Simulation summary

Crystal, Symmetry, Case, Method, Remark, Result
UCo2Ge2, Cmmm, "Si substituting for Ge (site 1 of 2), 1 in 12", PBEsol, -, energy of substitution -0.68 eV
Heusler MnRu2Ga, Fm-3m, "(110) surface, 4.2 Å film", PBEsol, not the ground state, electron work function 4.68 eV